Computed values

Crystal & Symmetry & Method & Bulk elastic modulus [GPa] \\
\hline
Ca2Re8BeB7 & P1 & DFT (PBEsol) & 247 \\